r²SCAN predicts that Nb5MoC3P3 in P3m1 has a DOS within ~0.4 eV of E_F of 0.497 states/eV per atom. GFN1-xTB (tight binding) predicts that orthorhombic SbB₇N₈ in Amm2 has a DOS within ~0.4 eV of E_F of 0.230 states/eV per atom.